First-principles data

compound; space group; theory; volume [Å³ per atom]
C20H14BrClN2O2; P-1; r2SCAN+rVV10; 10.6